Formula, Space group, Case, Functional, Remark, Result
RhBi2(100) surface, Pa-3, slab: large, "BEEF-vdW, on RPBE's structures", -, BEEF-vdW-computed energy of adsorption for OH 0.46 eV; BEEF-vdW-computed energy of adsorption for OOH 3.49 eV; ΔE(*OH) − ΔE(*OOH) from DFT with BEEF-vdW -3.03 eV
Ti4N5, C2/m, (201) surface, DFT-r2SCAN, -, surface energy γ 1.13 J m-2
CuMg2AlTe4, I-42m, -, r2SCAN+rVV10, -, mass density 4.48 g cm⁻³; decomposition energy (negative if stable) 26 meV/atom; atomization energy per atom 3.38 eV atom⁻¹
Hf2(BO4)(PO4), I-4, -, DFT-r2SCAN, -, mass density 8.04 g cm⁻³; decomposition energy (negative if stable) 176 meV/atom; atomization energy per atom 6.76 eV atom⁻¹
TmMoO4Cl, C2/m, -, DFT-r2SCAN, 4f moments left out, magnetic moment per atom 0.00 μB per atom
AgBe2InTe4, I-4, -, r2SCAN+rVV10, -, heat of formation -0.37 eV atom⁻¹
MgCdZnAs2, P21/m, -, DFT-r2SCAN, -, magnetic moment per atom 0.00 μB per atom
CaIr2O4, Fd-3m, -, DFT-r2SCAN, -, modulus of rigidity (G) 30 GPa; Young's modulus 85 GPa
In3Si23, Pm-3n, -, DFT-r2SCAN, -, heat of formation 0.13 eV atom⁻¹
Ni3Ti5GeO15, P21, -, r2SCAN+U, -, mass density 4.49 g cm⁻³; decomposition energy (negative if stable) 64 meV/atom
Cu11Mg2BeInSn5Te20, I-4, -, r2SCAN+rVV10, -, bulk modulus B 53 GPa
CaZrSb2, R-3m, -, DFT-r2SCAN, -, heat of formation -0.99 eV atom⁻¹
WCoB3(111) surface, Cmcm, ISPIN = 1, DFT-r2SCAN, -, surface energy γ 1.47 J m-2
Ta12MoO33, C2, -, DFT-HSE06, -, calculated band gap 3.81 eV
BaLa2ZnTeSe4, I4/mcm, -, r2SCAN+rVV10, -, average surface energy of the equilibrium crystal shape 0.67 J m-2; relative area of the most exposed facet family in the Wulff construction 29 %; flatness of the crystal's equilibrium form 1.05; elongation of the equilibrium morphology 1; sphericity of the equilibrium crystal shape 0.96; formation energy E_f of 5 nm NPs -1.776 eV atom⁻¹
Bi2Mg4O9, P-3c1, -, G0W0 from r2SCAN, -, calculated G0W0 band gap 3.33 eV
Cd3S2Cl2, I213, -, DFT-r2SCAN, -, atomic volume 24.9 Å³ per atom
MoRe2As7, I4/mmm, -, r2SCAN+rVV10, -, mass density 9.77 g cm⁻³; decomposition energy (negative if stable) -53 meV/atom; atomization energy per atom 4.56 eV atom⁻¹
Sc2GeS4, P21/m, -, r2SCAN+rVV10, -, calculated E_g^dir 1.26 eV
FeAl7Nb8O32, Pm, -, DFT-r2SCAN, -, atomic volume 11.9 Å³ per atom
Ca3CdSe4, I4/mmm, -, r2SCAN+rVV10, -, bulk modulus B 57 GPa
Ni3Be2, I4/mmm, -, DFT-r2SCAN, -, mass density 7.16 g cm⁻³; decomposition energy (negative if stable) 12 meV/atom; atomization energy per atom 4.67 eV atom⁻¹; N(E_F) 0.47 per eV per atom
CsV4O10, C2/m, -, DFT-r2SCAN, -, heat of formation -2.55 eV atom⁻¹
GaAlO3, P21/c, -, DFT-HSE06, -, magnetic moment per atom 0.00 μB per atom
NaYAg2, P4/nmm, -, r2SCAN+rVV10, -, calculated band gap 0.00 eV
Mn2RuAg, P4/mmm, -, DFT-r2SCAN, -, atomic volume 14.9 Å³ per atom
Y2Se2S, Pnma, -, "the study of doping limits (r2SCAN+rVV10, against HSE06's band edges)", -, p-type doping limit above the VBM -0.13 eV; n-type Fermi-level limit below E_C -1.15 eV
Mg2Ga2Se5, P-3m1, -, DD-r2SCANH with spin-orbit coupling, -, calculated band gap 1.68 eV
B2 LiPd, -, -, DFT-r2SCAN, -, magnetic moment per atom 0.00 μB per atom
InNb3O8, P21/m, -, DFT-r2SCAN, -, heat of formation -2.63 eV atom⁻¹
ScNi3, P-4m2, -, DFT-r2SCAN, -, bulk modulus B 164 GPa
In2P3N7, Cmc21, -, DFT-r2SCAN, -, bulk modulus B 116 GPa